Calculated properties

Q: What does r²SCAN+SOC give for V₂ZrTaW₄Si₄ (Amm2)?
A: The enthalpy of formation is -0.4 eV atom⁻¹.

Q: What does GLLB-SC give for corundum-type indium oxide (R-3c) (under +1.5% shear between [0001] and [1-100]) (remark: doubtful)?
A: The harmonic mean of the directional hole effective masses is 1.540 mₑ.